Computed values

- interstitial Si near the interface of SiO2 on Si(001) (model 3), 5.4 Å into the Si from interface 1, bonded to 4 Si at charge +2, bonded to 4 Si at charge -1: HSE06 (remark: one site in one model; one charge is only metastable; the defect moves or rebonds away from this site; this method missed its lab check) vertical (Franck–Condon) transition level from charge state -1 to 0, above E$_V$ of Si 1.13 eV, ionic relaxation energy in charge state 0 after a vertical transition from charge state -1 0.11 eV, mass-weighted atomic displacement on charge capture or emission, ΔQ (0/-1) 1.9 amu^½ Å